{"formula": "K_i in amorphous Sc2O3", "case": "q = +1, average of the lowest-energy sites of the cells", "xc": "r²SCAN", "remark": "this method missed its lab check; a learned potential made the glass", "dNN of K [Å]": 2.44}